{"compound": "Ag2Ba8PdPt", "space_group": "P2/m, #10", "method": "r2SCAN", "calculated band gap [eV]": 0.00}
{"compound": "Li2Hg2TeO6", "space_group": "C2/m", "method": "r2SCAN", "calculated band gap [eV]": 2.29}
{"compound": "Mg2N4ScTa", "space_group": "P2/m, #10", "method": "HSE06", "calculated band gap [eV]": 1.38}
{"compound": "BaNiCrS3", "space_group": "Cmcm", "method": "HSE06", "calculated band gap [eV]": 0.05}
{"compound": "HKO8P2Zr", "space_group": "P2/c, #13", "method": "HSE06", "calculated band gap [eV]": 6.18}
{"compound": "AgFe2Mo3O12", "space_group": "P-1, #2", "method": "HSE06", "calculated band gap [eV]": 1.19}
{"compound": "Mg3TeSe2", "space_group": "Cc", "method": "HSE06", "calculated band gap [eV]": 3.25}
{"compound": "Mg2NbN3", "space_group": "C2/m", "method": "HSE06", "calculated band gap [eV]": 1.78}